According to r2SCAN+D3(BJ)-ATM, InGa₂BSb₃P in No. 8 (+2% (010) biaxial strain, out-of-plane dimension fixed) has an energy relative to the unstrained cell of 9.088 meV/atom and a mean in-plane stress, positive in tension of 2.753 GPa.
According to DFT-HSE06, In4N3P in P3m1 (remark: doubtful: it includes the strain energy of another functional's geometry) has a formation energy of 0.11 eV per atom.
At the DFT-PBEsol level, Zr2Ir3Al2 in R-3m (on the lattice of Zr2Ir3In2) shows a density of states within about 0.2 eV of the Fermi level of 0.345 states/eV per atom.
According to DFT-PBEsol, ZrIn3 in I4/mmm (+2.4% biaxial strain in the (001) plane) has a lowest optical phonon at the zone centre (negative if imaginary) of 76.35 cm⁻¹.
According to WC, GeSiC in No. 44 (under uniaxial strain of -3% in the [100] direction) has a volume of 14.1 Å³ per atom.
At the DFT-r2SCAN level, ordered Mg₀.₄Cd₀.₆S in No. 160 ((0001) biaxial strain, ε = +0.75%) shows a volume of 24.5 Å³ per atom.
At the MACE-MPA-0 (machine-learned potential) level, CuGaCl₄ in No. 82 shows a shear modulus (Hill average) of 4.69 GPa, a Young's modulus (Hill average) of 11.43 GPa, an elastic constant C11 of 11.73 GPa, an elastic constant C12 of 0.78 GPa, an elastic constant C13 of 6.48 GPa and an elastic constant C33 of 14.98 GPa.
At the DFT-HSE06 level, SrZnP in C2/m shows a lowest optical phonon at the zone centre (negative if imaginary) of 99.71 cm⁻¹.
According to SG4, VSb₂ in No. 140 ((110) biaxial strain, ε = -3%) (remark: without LO-TO splitting) has a highest zone-center phonon frequency of 289 cm⁻¹.
At the r2SCAN+SOC level, Na₃In₃SeS₅ in No. 157 shows a theoretical smallest direct gap of 2.418 eV.
At the DFT-HSE06 level, BaSrLi in No. 107 shows a theoretical band gap of 0.00 eV.
According to DFT-HSE06, HgZn₂SeTe₂ in No. 44 (under uniaxial strain of +1% in the [010] direction) has a volume of 29.1 Å³ per atom.
According to DFT (LDA), Pt₃Au₂Cu in No. 164 (under uniaxial strain of -1% in the [11̄00] direction) has a density of states within about 0.2 eV of the Fermi level of 0.548 states/eV per atom.
At the r2SCAN+D3(BJ) level, CsHO in Cmc21 (+3% biaxial strain in the (001) plane) shows an energy relative to the unstrained cell of 3.234 meV/atom and a mean in-plane stress, positive in tension of 0.915 GPa.
According to PET-OMat-S (machine-learned potential), BaMgZrSe₄ in No. 125 ((001) biaxial strain, ε = +2.4%) has a volume of 34.5 Å³ per atom.
At the DFT-r2SCAN level, CdGa4P4Se in R3m (on the lattice of CdAl4P4Se) shows a theoretical smallest direct gap of 1.623 eV.